Relaxed structures from a DFT study of Te on Se's site beside a vacancy of Se in the same plane in free-standing monolayer 2H-WSe2

They can include metastable forms and reference structures, such as a clean host or a free molecule. Learned potentials proposed many of the starting structures, and made any amorphous part.

A slab (Se70TeW36, charge +2), relaxed in r2SCAN+rVV10:
107
Lattice="19.7951 0 0 -9.8975 17.143 0 0 0 19" pbc="T T F"
Se -1.644 4.759 7.616
Se 3.288 1.9 7.84
Se 6.593 1.911 7.835
Se 9.899 1.908 7.824
Se 13.193 1.899 7.806
Se 16.524 1.907 7.79
Se 1.63 4.788 7.806
Se 4.952 4.768 7.828
Se 8.247 4.766 7.84
Se 11.55 4.775 7.819
Se 14.867 4.788 7.768
Se -3.31 7.597 7.778
Se 0.013 7.585 7.793
Se 3.297 7.621 7.824
Se 6.598 7.629 7.843
Se 9.904 7.626 7.842
Se 13.195 7.62 7.823
Se -4.948 10.472 7.829
Se -1.654 10.471 7.808
Se 1.647 10.472 7.827
Se 4.955 10.479 7.846
Se -3.309 13.336 7.839
Se 0.004 13.33 7.833
Se 3.3 13.327 7.844
Se -4.955 16.193 7.847
Se -1.657 16.186 7.835
Se 1.646 16.191 7.827
Se 4.962 16.192 7.833
Se -0.025 1.913 7.861
Se 8.248 10.477 7.854
Se 11.544 10.483 7.85
Se -6.607 13.331 7.856
Se 6.598 13.339 7.852
Se 9.902 13.338 7.86
Se -8.264 16.204 7.863
Se 8.251 16.188 7.854
W 14.865 2.884 9.437
W -1.679 3.013 9.408
W -3.185 5.647 9.38
W -0.128 5.643 9.408
W -1.649 8.536 9.445
W 3.296 0.001 9.52
W 6.598 0.009 9.505
W 9.894 0.004 9.495
W 13.203 0.001 9.487
W 16.503 0.021 9.499
W 19.771 0.003 9.538
W 1.64 2.902 9.49
W 4.937 2.866 9.499
W 8.254 2.853 9.499
W 11.558 2.868 9.482
W 3.294 5.722 9.485
W 6.593 5.725 9.505
W 9.906 5.717 9.502
W 13.225 5.71 9.474
W 1.643 8.563 9.487
W 4.934 8.569 9.508
W 8.253 8.565 9.515
W 11.56 8.572 9.508
W 14.853 8.554 9.483
W -6.587 11.413 9.514
W -3.293 11.416 9.493
W -0.013 11.411 9.491
W 3.293 11.414 9.508
W 6.599 11.436 9.519
W 9.894 11.43 9.524
W -8.247 14.298 9.528
W -4.955 14.286 9.514
W -1.648 14.275 9.5
W 1.651 14.292 9.502
W 4.942 14.295 9.512
W 8.246 14.284 9.523
Se 13.227 1.927 11.13
Se 16.509 2.005 11.109
Se 1.559 4.811 11.121
Se 14.965 4.768 11.099
Se -3.247 7.516 11.096
Se -0.056 7.525 11.107
Se -1.653 10.426 11.143
Se 3.288 1.927 11.165
Se 6.594 1.917 11.167
Se 9.916 1.912 11.159
Se 4.933 4.769 11.167
Se 8.251 4.76 11.165
Se 11.58 4.764 11.155
Se 3.277 7.611 11.166
Se 6.591 7.622 11.177
Se 9.912 7.614 11.177
Se 13.221 7.598 11.16
Se -4.924 10.445 11.168
Se 1.626 10.455 11.166
Se 4.943 10.473 11.179
Se 8.245 10.47 11.187
Se 11.555 10.471 11.183
Se -6.594 13.322 11.184
Se -3.297 13.32 11.167
Se 0.002 13.32 11.163
Se 3.29 13.328 11.172
Se 6.586 13.341 11.187
Se 9.9 13.336 11.193
Se -8.252 16.206 11.197
Se -4.942 16.195 11.18
Se -1.647 16.188 11.165
Se 1.652 16.203 11.162
Se 4.952 16.217 11.168
Se 8.22 16.193 11.191
Te -0.082 2.042 11.384

A slab (Se70TeW36, charge +1, net moment 1 μB), relaxed in r2SCAN+rVV10:
107
Lattice="19.7951 0 0 -9.8975 17.143 0 0 0 19" pbc="T T F"
Se -1.645 4.763 7.616
Se 3.29 1.906 7.836
Se 6.597 1.908 7.835
Se 9.895 1.905 7.825
Se 13.191 1.904 7.804
Se 16.531 1.908 7.801
Se 1.635 4.784 7.8
Se 4.948 4.765 7.827
Se 8.247 4.77 7.837
Se 11.554 4.771 7.82
Se 14.861 4.783 7.767
Se -3.309 7.597 7.769
Se 0.012 7.586 7.782
Se 3.301 7.628 7.821
Se 6.603 7.626 7.842
Se 9.899 7.623 7.841
Se 13.192 7.626 7.822
Se -4.954 10.469 7.828
Se -1.654 10.475 7.81
Se 1.653 10.471 7.827
Se 4.952 10.479 7.844
Se 11.548 10.482 7.849
Se -3.304 13.334 7.836
Se -0.001 13.329 7.831
Se 3.301 13.333 7.844
Se -4.961 16.191 7.849
Se -1.657 16.191 7.835
Se 1.652 16.189 7.829
Se 4.959 16.19 7.834
Se -0.033 1.915 7.873
Se 8.248 10.483 7.853
Se -6.608 13.337 7.855
Se 6.603 13.338 7.853
Se 9.897 13.337 7.861
Se -8.261 16.203 7.864
Se 8.251 16.196 7.857
W 14.866 2.876 9.438
W -1.682 3.031 9.425
W -0.119 5.649 9.395
W -3.193 5.652 9.371
W -1.649 8.531 9.438
W 3.293 0.012 9.519
W 6.593 0.004 9.503
W 9.899 -0.001 9.494
W 13.203 0.01 9.488
W 16.496 0.016 9.501
W 19.778 -0.001 9.54
W 1.642 2.896 9.487
W 4.942 2.863 9.497
W 8.253 2.861 9.497
W 11.553 2.865 9.481
W 3.292 5.73 9.481
W 6.59 5.718 9.502
W 9.909 5.712 9.5
W 13.225 5.718 9.473
W -4.936 8.546 9.477
W 1.636 8.553 9.48
W 4.943 8.569 9.504
W 8.253 8.573 9.513
W 11.552 8.57 9.505
W -6.588 11.421 9.512
W -3.301 11.416 9.49
W -0.004 11.411 9.488
W 3.294 11.422 9.505
W 6.593 11.432 9.517
W 9.9 11.427 9.522
W -8.254 14.295 9.527
W -4.949 14.281 9.512
W -1.648 14.282 9.498
W 1.644 14.286 9.5
W 4.949 14.292 9.511
W 8.246 14.293 9.524
Se 13.223 1.932 11.131
Se 16.508 2.003 11.113
Se 1.563 4.811 11.112
Se 14.96 4.768 11.091
Se -3.243 7.512 11.093
Se -0.061 7.52 11.102
Se -1.653 10.426 11.133
Se 3.291 1.934 11.165
Se 6.599 1.914 11.163
Se 9.91 1.909 11.155
Se 4.927 4.768 11.161
Se 8.25 4.765 11.164
Se 11.583 4.763 11.151
Se 3.278 7.618 11.16
Se 6.595 7.619 11.172
Se 9.907 7.611 11.173
Se 13.22 7.605 11.155
Se -4.928 10.441 11.16
Se 1.631 10.45 11.158
Se 4.939 10.47 11.176
Se 8.245 10.475 11.184
Se 11.559 10.469 11.18
Se -6.594 13.328 11.181
Se -3.291 13.318 11.165
Se -0.003 13.316 11.16
Se 3.29 13.333 11.169
Se 6.591 13.338 11.184
Se 9.895 13.333 11.191
Se -8.246 16.204 11.196
Se -4.947 16.192 11.175
Se -1.648 16.191 11.162
Se 1.656 16.2 11.158
Se 4.946 16.214 11.168
Se 8.22 16.198 11.192
Te -0.078 2.042 11.384

A slab (Se70TeW36), relaxed in r2SCAN+rVV10:
107
Lattice="19.7951 0 0 -9.8975 17.143 0 0 0 19" pbc="T T F"
Se -1.644 4.764 7.619
Se 3.29 1.907 7.839
Se 6.594 1.908 7.836
Se 9.894 1.909 7.828
Se 13.192 1.905 7.805
Se 16.528 1.909 7.8
Se 1.634 4.785 7.797
Se 4.947 4.77 7.829
Se 8.249 4.77 7.838
Se 11.551 4.773 7.824
Se 14.863 4.788 7.773
Se -3.311 7.595 7.775
Se 0.011 7.591 7.781
Se 3.304 7.631 7.823
Se 6.601 7.627 7.844
Se 9.898 7.626 7.844
Se 13.193 7.627 7.825
Se -4.954 10.472 7.833
Se -1.653 10.476 7.812
Se 1.65 10.471 7.829
Se 4.951 10.483 7.845
Se -3.307 13.335 7.839
Se -0.002 13.333 7.833
Se 3.302 13.334 7.843
Se -4.962 16.194 7.85
Se -1.656 16.192 7.836
Se 1.648 16.189 7.831
Se 4.958 16.195 7.837
Se -0.034 1.917 7.867
Se 8.249 10.483 7.854
Se 11.545 10.483 7.852
Se -6.607 13.337 7.856
Se 6.6 13.338 7.854
Se 9.897 13.339 7.862
Se -8.264 16.203 7.866
Se 8.251 16.194 7.857
W 14.863 2.879 9.438
W -1.681 3.026 9.42
W -3.189 5.651 9.378
W -0.114 5.655 9.391
W -1.652 8.533 9.44
W 3.29 0.012 9.519
W 6.595 0.004 9.504
W 9.897 0.004 9.494
W 13.2 0.011 9.487
W 16.5 0.019 9.501
W 19.774 0.006 9.537
W 1.638 2.898 9.485
W 4.943 2.868 9.496
W 8.249 2.862 9.497
W 11.556 2.864 9.482
W 3.285 5.732 9.48
W 6.593 5.718 9.503
W 9.907 5.716 9.501
W 13.223 5.719 9.475
W -4.937 8.548 9.48
W 1.637 8.551 9.48
W 4.944 8.575 9.504
W 8.249 8.575 9.514
W 11.554 8.57 9.507
W -6.592 11.423 9.513
W -3.298 11.416 9.491
W -0.005 11.416 9.488
W 3.291 11.424 9.506
W 6.596 11.432 9.518
W 9.898 11.431 9.523
W -8.251 14.294 9.527
W -4.95 14.286 9.513
W -1.652 14.283 9.499
W 1.647 14.286 9.5
W 4.946 14.296 9.511
W 8.243 14.291 9.522
Se 13.224 1.932 11.131
Se 16.508 2.002 11.11
Se 1.56 4.812 11.11
Se 14.958 4.769 11.093
Se -3.244 7.514 11.095
Se -0.06 7.524 11.1
Se -1.651 10.428 11.134
Se 3.289 1.936 11.161
Se 6.595 1.915 11.162
Se 9.909 1.913 11.154
Se 4.924 4.773 11.158
Se 8.251 4.765 11.164
Se 11.581 4.763 11.15
Se 3.281 7.619 11.158
Se 6.592 7.619 11.171
Se 9.906 7.615 11.172
Se 13.22 7.606 11.156
Se -4.929 10.445 11.16
Se 1.629 10.45 11.156
Se 4.938 10.475 11.174
Se 8.245 10.476 11.184
Se 11.556 10.47 11.179
Se -6.593 13.329 11.181
Se -3.294 13.319 11.164
Se -0.004 13.321 11.159
Se 3.291 13.334 11.169
Se 6.588 13.339 11.182
Se 9.895 13.337 11.189
Se -8.251 16.205 11.192
Se -4.948 16.197 11.174
Se -1.647 16.192 11.162
Se 1.653 16.2 11.157
Se 4.946 16.218 11.165
Se 8.222 16.197 11.189
Te -0.08 2.043 11.381

A slab (Se70TeW36), relaxed in HSE06:
107
Lattice="19.7233 0 0 -9.8616 17.0809 0 0 0 19" pbc="T T F"
Se -1.639 4.747 7.63
Se 3.279 1.9 7.837
Se 6.571 1.902 7.835
Se 9.858 1.902 7.827
Se 13.143 1.897 7.804
Se 16.468 1.901 7.799
Se 1.629 4.769 7.796
Se 4.93 4.753 7.829
Se 8.219 4.753 7.837
Se 11.51 4.756 7.824
Se 14.809 4.771 7.774
Se -3.299 7.567 7.776
Se 0.012 7.563 7.781
Se 3.292 7.603 7.823
Se 6.577 7.599 7.843
Se 9.862 7.599 7.844
Se 13.145 7.598 7.825
Se -4.936 10.434 7.832
Se -1.647 10.438 7.811
Se 1.645 10.433 7.829
Se 4.933 10.445 7.845
Se -3.296 13.286 7.837
Se -0.002 13.284 7.832
Se 3.29 13.285 7.842
Se -4.944 16.136 7.848
Se -1.65 16.133 7.834
Se 1.642 16.13 7.83
Se 4.94 16.135 7.835
Se -0.035 1.91 7.866
Se 8.22 10.445 7.853
Se 11.503 10.444 7.851
Se -6.583 13.288 7.855
Se 6.576 13.289 7.852
Se 9.861 13.291 7.86
Se -8.234 16.144 7.864
Se 8.222 16.135 7.855
W 14.809 2.868 9.434
W -1.677 3.008 9.417
W -3.182 5.633 9.378
W -0.107 5.637 9.389
W -1.645 8.502 9.436
W 3.278 0.012 9.514
W 6.571 0.004 9.499
W 9.861 0.004 9.489
W 13.152 0.01 9.482
W 16.441 0.018 9.496
W 19.702 0.006 9.532
W 1.633 2.887 9.48
W 4.925 2.858 9.492
W 8.219 2.852 9.493
W 11.514 2.854 9.478
W 3.273 5.711 9.477
W 6.57 5.698 9.499
W 9.871 5.696 9.497
W 13.175 5.699 9.473
W 1.632 8.52 9.477
W 4.926 8.544 9.5
W 8.219 8.544 9.509
W 11.512 8.539 9.503
W 14.804 8.517 9.477
W -6.569 11.381 9.508
W -3.286 11.374 9.486
W -0.005 11.375 9.484
W 3.279 11.383 9.501
W 6.572 11.39 9.513
W 9.862 11.39 9.518
W -8.221 14.242 9.522
W -4.933 14.234 9.508
W -1.646 14.231 9.494
W 1.641 14.234 9.495
W 4.928 14.243 9.506
W 8.213 14.239 9.517
Se 9.872 1.906 11.146
Se 13.176 1.923 11.124
Se 16.445 1.992 11.104
Se 11.538 4.746 11.143
Se 14.901 4.75 11.088
Se 1.557 4.792 11.105
Se -3.233 7.49 11.09
Se -0.058 7.499 11.094
Se 13.172 7.578 11.15
Se -1.645 10.39 11.126
Se 1.624 10.413 11.149
Se 1.647 16.141 11.148
Se 3.277 1.929 11.153
Se 6.572 1.907 11.154
Se 8.221 4.748 11.156
Se 4.908 4.755 11.15
Se 3.27 7.592 11.151
Se 6.569 7.592 11.164
Se 9.869 7.588 11.165
Se -4.912 10.407 11.152
Se 4.921 10.437 11.167
Se 8.216 10.438 11.175
Se 11.514 10.432 11.171
Se -6.569 13.28 11.173
Se -3.283 13.271 11.155
Se -0.004 13.273 11.15
Se 3.279 13.286 11.161
Se 6.564 13.29 11.174
Se 9.859 13.289 11.181
Se -8.221 16.146 11.184
Se -4.931 16.139 11.166
Se -1.642 16.133 11.154
Se 8.192 16.137 11.18
Se 4.928 16.158 11.156
Te -0.076 2.033 11.37

A slab (Se70TeW36, charge -1, net moment 1 μB), relaxed in r2SCAN+rVV10:
107
Lattice="19.7951 0 0 -9.8975 17.143 0 0 0 19" pbc="T T F"
Se -1.628 4.781 7.627
Se 3.293 1.899 7.843
Se 6.595 1.901 7.84
Se 9.887 1.902 7.83
Se 13.176 1.894 7.802
Se 16.517 1.909 7.81
Se 1.68 4.766 7.766
Se 4.962 4.765 7.826
Se 8.253 4.767 7.84
Se 11.547 4.769 7.827
Se 14.84 4.775 7.766
Se -3.306 7.582 7.796
Se 0.015 7.624 7.761
Se 3.314 7.635 7.813
Se 6.609 7.628 7.843
Se 13.196 7.625 7.835
Se -4.951 10.468 7.845
Se -1.656 10.47 7.821
Se 1.653 10.481 7.828
Se 4.956 10.49 7.848
Se -0.006 13.33 7.84
Se 3.303 13.338 7.849
Se -1.66 16.185 7.844
Se 1.642 16.183 7.836
Se 4.958 16.196 7.846
Se -0.049 1.936 7.906
Se 9.902 7.627 7.85
Se 8.255 10.489 7.864
Se 11.549 10.484 7.866
Se -6.607 13.337 7.873
Se -3.309 13.33 7.852
Se 6.603 13.345 7.864
Se 9.899 13.346 7.879
Se -8.265 16.209 7.88
Se -4.963 16.189 7.863
Se 8.252 16.204 7.874
W 14.834 2.868 9.44
W -1.753 3.064 9.446
W 16.567 5.579 9.386
W -0.033 5.671 9.351
W -1.641 8.53 9.445
W 3.293 0.012 9.531
W 6.595 0.001 9.512
W 9.893 -0.001 9.499
W 13.191 0.006 9.492
W 16.493 0.025 9.512
W 1.661 2.909 9.488
W 4.947 2.864 9.498
W 8.247 2.859 9.5
W 11.546 2.858 9.483
W 3.297 5.73 9.467
W 6.6 5.718 9.501
W 9.906 5.714 9.504
W 13.218 5.71 9.48
W 14.86 8.545 9.487
W 1.645 8.558 9.468
W 4.951 8.577 9.499
W 8.253 8.575 9.518
W 11.556 8.567 9.516
W -6.587 11.42 9.528
W -3.296 11.412 9.504
W -0.005 11.415 9.493
W 3.293 11.427 9.507
W 6.598 11.436 9.524
W 9.901 11.434 9.535
W -8.248 14.3 9.543
W -4.949 14.284 9.527
W -1.653 14.28 9.509
W 1.644 14.283 9.506
W 4.945 14.297 9.519
W 8.242 14.298 9.536
W 19.776 0.009 9.55
Se 13.206 1.923 11.136
Se 16.473 2.008 11.135
Se 14.933 4.742 11.118
Se 1.584 4.82 11.11
Se -3.242 7.477 11.086
Se -0.037 7.516 11.088
Se 3.285 7.619 11.144
Se -1.646 10.418 11.141
Se 3.293 1.939 11.168
Se 6.595 1.914 11.167
Se 9.903 1.909 11.158
Se 4.929 4.775 11.153
Se 8.251 4.763 11.165
Se 11.575 4.758 11.153
Se 6.593 7.619 11.17
Se 9.906 7.612 11.177
Se 13.224 7.598 11.161
Se -4.924 10.436 11.173
Se 1.633 10.446 11.155
Se 4.939 10.474 11.175
Se 8.246 10.476 11.189
Se 11.558 10.467 11.19
Se -6.592 13.328 11.195
Se -3.292 13.315 11.177
Se -0.004 13.315 11.166
Se 3.29 13.332 11.174
Se 6.586 13.341 11.191
Se 9.894 13.341 11.201
Se -8.251 16.213 11.208
Se -4.946 16.197 11.187
Se -1.648 16.189 11.171
Se 1.648 16.195 11.162
Se 4.94 16.219 11.173
Se 8.22 16.209 11.201
Te -0.096 2.073 11.373

A slab (Se70TeW36, charge -2), relaxed in r2SCAN+rVV10:
107
Lattice="19.7951 0 0 -9.8975 17.143 0 0 0 19" pbc="T T F"
Se -1.622 4.784 7.637
Se 13.16 1.885 7.824
Se 16.49 1.895 7.827
Se 1.704 4.775 7.777
Se 4.97 4.767 7.849
Se 14.826 4.764 7.797
Se -3.305 7.561 7.837
Se 0.028 7.626 7.779
Se 3.327 7.643 7.831
Se -1.656 10.467 7.841
Se 1.656 10.484 7.849
Se 3.299 1.896 7.853
Se 6.595 1.9 7.863
Se 9.881 1.899 7.856
Se 8.254 4.768 7.869
Se 11.545 4.767 7.856
Se 6.616 7.632 7.872
Se 9.907 7.629 7.884
Se 13.202 7.622 7.871
Se -4.948 10.467 7.872
Se 4.961 10.496 7.877
Se 8.259 10.493 7.897
Se 11.553 10.485 7.901
Se -6.607 13.339 7.904
Se -3.311 13.328 7.879
Se -0.008 13.328 7.865
Se 3.302 13.337 7.878
Se 6.605 13.351 7.896
Se 9.9 13.353 7.914
Se -8.266 16.217 7.905
Se -4.964 16.188 7.891
Se -1.663 16.182 7.869
Se 1.636 16.178 7.862
Se 4.951 16.194 7.876
Se 8.249 16.216 7.91
Se -0.072 1.967 7.972
W -0.012 5.667 9.345
W 16.562 5.515 9.427
W 6.596 0.001 9.537
W 13.179 0.002 9.52
W 16.478 0.028 9.544
W 14.809 2.847 9.47
W 1.705 2.937 9.505
W 4.946 2.859 9.519
W 8.244 2.857 9.526
W 11.537 2.853 9.511
W 17.927 3.1 9.487
W 3.307 5.739 9.486
W 6.602 5.719 9.529
W 9.907 5.713 9.535
W 13.213 5.702 9.512
W -4.931 8.549 9.516
W -1.623 8.532 9.464
W 1.654 8.563 9.485
W 4.957 8.583 9.526
W 8.256 8.577 9.549
W 11.561 8.567 9.549
W -3.293 11.41 9.531
W -0.006 11.412 9.516
W 3.291 11.427 9.534
W -1.654 14.278 9.535
W 1.64 14.279 9.532
W 4.941 14.297 9.55
W -0.011 17.138 9.525
W 3.293 0.018 9.556
W 19.781 0.012 9.578
W -6.581 11.423 9.559
W 6.6 11.441 9.555
W 9.905 11.437 9.568
W -8.243 14.309 9.574
W -4.948 14.283 9.555
W 8.24 14.306 9.569
Se 1.587 4.834 11.132
Se -3.229 7.457 11.099
Se -0.028 7.499 11.099
Se 3.296 1.943 11.198
Se 6.592 1.915 11.191
Se 9.894 1.905 11.184
Se 13.186 1.913 11.169
Se 16.432 1.996 11.196
Se 14.916 4.72 11.163
Se 4.929 4.773 11.177
Se 8.249 4.762 11.192
Se 11.57 4.752 11.184
Se 3.29 7.624 11.166
Se 6.595 7.62 11.198
Se 9.909 7.612 11.208
Se 13.233 7.595 11.191
Se -4.917 10.436 11.205
Se -1.642 10.411 11.164
Se 1.63 10.443 11.18
Se 4.94 10.477 11.202
Se 8.248 10.479 11.22
Se 11.563 10.469 11.22
Se -6.589 13.332 11.225
Se -3.291 13.313 11.204
Se -0.007 13.31 11.191
Se 3.286 13.33 11.202
Se 6.586 13.346 11.222
Se 9.897 13.349 11.231
Se -8.249 16.225 11.24
Se -4.947 16.199 11.211
Se -1.652 16.187 11.196
Se 1.639 16.19 11.19
Se 4.93 16.217 11.203
Se 8.221 16.224 11.229
Te -0.115 2.115 11.363

A slab (Se70TeW36, charge -2, net moment 2 μB), relaxed in r2SCAN+rVV10:
107
Lattice="19.7951 0 0 -9.8975 17.143 0 0 0 19" pbc="T T F"
Se -1.648 4.761 7.638
Se 14.841 4.771 7.747
Se -3.311 7.626 7.746
Se -0.014 1.911 7.847
Se 3.296 1.902 7.825
Se 6.597 1.905 7.824
Se 9.887 1.905 7.816
Se 13.183 1.901 7.792
Se 16.494 1.892 7.766
Se 1.661 4.768 7.763
Se 4.951 4.765 7.816
Se 8.248 4.767 7.828
Se 11.547 4.768 7.81
Se 0.004 7.616 7.754
Se 3.3 7.63 7.808
Se 6.599 7.625 7.832
Se 9.897 7.625 7.834
Se 13.194 7.626 7.812
Se -4.954 10.479 7.821
Se -1.655 10.482 7.801
Se 1.645 10.477 7.815
Se 4.947 10.484 7.834
Se 8.248 10.484 7.845
Se 11.546 10.484 7.841
Se -6.606 13.34 7.848
Se -3.308 13.339 7.828
Se -0.006 13.338 7.822
Se 3.296 13.335 7.833
Se 6.597 13.34 7.842
Se -4.958 16.193 7.839
Se -1.658 16.191 7.828
Se 1.641 16.187 7.819
Se 4.948 16.191 7.823
Se 8.25 16.199 7.844
Se 9.897 13.342 7.852
Se -8.259 16.204 7.854
W 14.853 2.869 9.421
W -1.703 2.967 9.393
W -3.232 5.686 9.352
W -0.059 5.672 9.36
W -1.658 8.544 9.425
W 3.299 0.009 9.507
W 6.595 0.004 9.494
W 9.894 0.003 9.485
W 13.187 0.007 9.474
W 16.488 0.02 9.48
W 19.781 0.009 9.519
W 1.655 2.899 9.469
W 4.948 2.86 9.483
W 8.247 2.858 9.487
W 11.544 2.857 9.468
W 3.286 5.725 9.459
W 6.594 5.716 9.49
W 9.905 5.714 9.489
W 13.22 5.712 9.455
W -4.932 8.555 9.461
W 1.63 8.557 9.459
W 4.941 8.575 9.488
W 8.247 8.573 9.501
W 11.554 8.57 9.493
W -6.593 11.426 9.502
W -3.297 11.426 9.48
W -0.009 11.426 9.476
W 3.287 11.426 9.493
W 6.592 11.434 9.505
W 9.898 11.433 9.511
W -8.25 14.296 9.515
W -4.948 14.288 9.503
W -1.654 14.285 9.49
W 1.641 14.288 9.49
W 4.941 14.294 9.498
W 8.241 14.293 9.508
Se 3.291 1.933 11.146
Se 9.904 1.911 11.145
Se 13.218 1.929 11.114
Se 16.496 1.992 11.104
Se 1.568 4.811 11.103
Se 4.923 4.77 11.142
Se 11.581 4.76 11.135
Se 14.956 4.768 11.078
Se -3.248 7.521 11.088
Se -0.059 7.523 11.084
Se 3.272 7.616 11.133
Se 13.226 7.601 11.133
Se -4.928 10.446 11.146
Se -1.652 10.431 11.118
Se 1.624 10.449 11.141
Se 1.648 16.199 11.148
Se 4.94 16.219 11.149
Se 6.596 1.914 11.153
Se 8.25 4.764 11.151
Se 6.588 7.618 11.156
Se 9.906 7.614 11.157
Se 4.934 10.474 11.159
Se 8.244 10.476 11.168
Se 11.556 10.469 11.165
Se -6.594 13.331 11.169
Se -3.296 13.322 11.156
Se -0.006 13.324 11.15
Se 3.287 13.334 11.156
Se 6.586 13.341 11.168
Se 9.892 13.341 11.175
Se -8.252 16.21 11.179
Se -4.947 16.197 11.166
Se -1.649 16.192 11.153
Se 8.221 16.207 11.166
Te -0.086 2.053 11.362

A slab (Se70TeW36, charge -1, net moment 1 μB), relaxed in HSE06:
107
Lattice="19.7233 0 0 -9.8616 17.0809 0 0 0 19" pbc="T T F"
Se -1.622 4.762 7.639
Se 3.278 1.894 7.845
Se 6.568 1.896 7.84
Se 9.848 1.897 7.83
Se 13.125 1.888 7.8
Se 16.453 1.899 7.804
Se 1.674 4.748 7.767
Se 4.942 4.749 7.827
Se 8.222 4.751 7.84
Se 11.506 4.755 7.828
Se 14.789 4.762 7.77
Se -3.296 7.554 7.801
Se 0.013 7.606 7.758
Se 3.3 7.61 7.813
Se 6.584 7.602 7.844
Se 13.147 7.599 7.838
Se -4.935 10.431 7.847
Se -1.653 10.436 7.822
Se 1.645 10.447 7.827
Se 4.937 10.454 7.847
Se -0.009 13.285 7.84
Se 3.289 13.291 7.848
Se -1.657 16.129 7.844
Se 1.634 16.126 7.835
Se 4.938 16.138 7.845
Se -0.05 1.929 7.903
Se 9.865 7.601 7.851
Se 11.506 10.447 7.867
Se 8.224 10.451 7.863
Se -6.585 13.29 7.874
Se -3.3 13.284 7.853
Se 6.577 13.297 7.863
Se 9.862 13.298 7.878
Se -4.948 16.133 7.864
Se 8.22 16.144 7.873
Se -8.237 16.15 7.88
W -0.029 5.668 9.347
W 14.778 2.856 9.435
W -1.756 3.038 9.438
W 16.509 5.563 9.389
W -1.638 8.504 9.444
W 3.278 0.014 9.528
W 6.569 0.003 9.509
W 9.855 0.001 9.495
W 13.14 0.008 9.487
W 16.432 0.026 9.508
W 19.7 0.008 9.546
W 11.502 2.849 9.479
W 1.65 2.898 9.487
W 4.927 2.855 9.495
W 8.215 2.85 9.497
W 3.284 5.712 9.464
W 6.575 5.699 9.498
W 9.869 5.695 9.502
W 13.17 5.692 9.479
W 1.637 8.531 9.464
W 4.931 8.548 9.496
W 8.221 8.545 9.514
W 11.512 8.538 9.514
W 14.803 8.515 9.487
W -6.566 11.381 9.525
W -3.286 11.374 9.501
W -0.007 11.377 9.489
W 3.28 11.388 9.503
W 6.573 11.395 9.52
W 9.863 11.393 9.531
W -8.221 14.248 9.539
W -4.934 14.234 9.524
W -1.649 14.231 9.506
W 1.636 14.233 9.501
W 4.925 14.246 9.514
W 8.209 14.245 9.532
Se 13.156 1.917 11.128
Se 16.407 2 11.13
Se 11.532 4.742 11.146
Se 14.879 4.722 11.112
Se 1.576 4.807 11.102
Se 4.909 4.76 11.146
Se -3.231 7.456 11.084
Se -0.036 7.498 11.085
Se 3.272 7.594 11.137
Se -1.642 10.385 11.135
Se 1.627 10.411 11.147
Se 3.279 1.934 11.162
Se 6.569 1.91 11.161
Se 9.865 1.904 11.15
Se 8.219 4.747 11.159
Se 6.567 7.593 11.163
Se 9.868 7.586 11.171
Se 13.174 7.572 11.158
Se -4.908 10.401 11.168
Se 4.92 10.438 11.167
Se 8.214 10.439 11.182
Se 11.513 10.43 11.184
Se -6.57 13.281 11.189
Se -3.283 13.27 11.17
Se -0.005 13.27 11.159
Se 3.276 13.286 11.166
Se 6.56 13.293 11.183
Se 9.856 13.293 11.194
Se -4.931 16.14 11.18
Se -1.644 16.133 11.164
Se 1.64 16.138 11.154
Se 8.188 16.148 11.193
Se -8.224 16.155 11.201
Se 4.92 16.161 11.163
Te -0.1 2.061 11.361
